Calculated properties

HSE06+SOC gives electrons in BaGe<sub>2</sub>As<sub>2</sub> (P4<sub>2</sub>mc, No. 105) a 900 K Seebeck coefficient when doped to 1e+18 carriers per cubic centimeter of -347 uV/K, a 900 K Seebeck coefficient when doped to 1e+19 carriers per cubic centimeter of -427 uV/K, a 900 K Seebeck coefficient when doped to 1e+20 carriers per cubic centimeter of -242 uV/K and a 900 K Seebeck coefficient when doped to 1e+21 carriers per cubic centimeter of -85 uV/K.
HSE06+SOC predicts that holes in Lu<sub>2</sub>MoO<sub>6</sub> (C2/c, No. 15) has a 900 K Seebeck coefficient when doped to 1e+18 carriers per cubic centimeter of 707 uV/K, a 900 K Seebeck coefficient when doped to 1e+19 carriers per cubic centimeter of 508 uV/K, a 900 K Seebeck coefficient when doped to 1e+20 carriers per cubic centimeter of 309 uV/K and a 900 K Seebeck coefficient when doped to 1e+21 carriers per cubic centimeter of 105 uV/K.
r2SCAN+SOC predicts that electrons in Cd4BeTe5 (I-4) has a 900 K Seebeck coefficient when doped to 1e+18 carriers per cubic centimeter of -374 uV/K, a 900 K Seebeck coefficient when doped to 1e+19 carriers per cubic centimeter of -190 uV/K and a 900 K Seebeck coefficient when doped to 1e+20 carriers per cubic centimeter of -80 uV/K.
HSE06+SOC gives holes in C<sub>2</sub>H<sub>8</sub>Li<sub>2</sub>N<sub>10</sub>O<sub>3</sub> (P-1, No. 2) (remark: The holes are so heavy that they may hop rather than move in bands, which the calculation assumes) a 900 K Seebeck coefficient when doped to 1e+18 carriers per cubic centimeter of 778 uV/K, a 900 K Seebeck coefficient when doped to 1e+19 carriers per cubic centimeter of 580 uV/K, a 900 K Seebeck coefficient when doped to 1e+20 carriers per cubic centimeter of 381 uV/K and a 900 K Seebeck coefficient when doped to 1e+21 carriers per cubic centimeter of 180 uV/K.